First-principles data

- Mg$_2$Ir$_2$Si [#71]: r²SCAN resistivity times mean free path along worst axis 16.9 ×10⁻¹⁶ Ω m²
- CaZrSi$_2$O$_7$ [#5]: r²SCAN bulk over shear modulus 2.24, longitudinal sound speed 8.04 km/s, transverse sound speed 4.25 km/s, mean sound speed 4.76 km/s, Debye temperature 611 K, minimum lattice thermal conductivity 1.7 W/(m K)
- SrPd4Sn12 [Im-3]: r²SCAN electrons per atom (filled shells, Pd 4d) 9.3, band centre from the Fermi level (filled shells, Pd 4d) -3.60 eV, electrons per atom (filled shells, Sn 5s) 1.5, band centre from the Fermi level (filled shells, Sn 5s) -6.98 eV, electrons per atom (filled shells, Sn 5p) 2.5, band centre from the Fermi level (filled shells, Sn 5p) -2.70 eV
- AgGe2As3 [Cc]: r²SCAN field gradient Vzz (Ag) 2.14 ×10²¹ V/m², field gradient's asymmetry (Ag) 0.69
- Rb4BiPu3Se8 [R-3m]: r²SCAN+rVV10 shifted to the HSE06 gap calculated onset above band gap 0.05 eV, onset of direct absorption at 10 per μm 3.10 eV, direct absorption at 589 nm 0.00 per μm, efficiency of an ideal solar cell 0.5 μm thick by direct absorption 10.5 %
- KAgMg2Cl6 [C2/c]: r²SCAN+rVV10 mean Bader basin volume (K) 20.5 Å³, mean Bader basin volume (Ag) 24.6 Å³, mean Bader basin volume (Mg) 6.1 Å³, mean Bader basin volume (Cl) 36.1 Å³
- Rb$_2$ZrF$_6$ (rubidium hexafluorozirconate) [#164]: r²SCAN distance to the next valence band 0.00 eV
- Sr2Pt3Ga5 [Ibam]: r²SCAN width of hyperbolic range 0.00 eV, mean interband ε2 from 800 to 2500 nm 41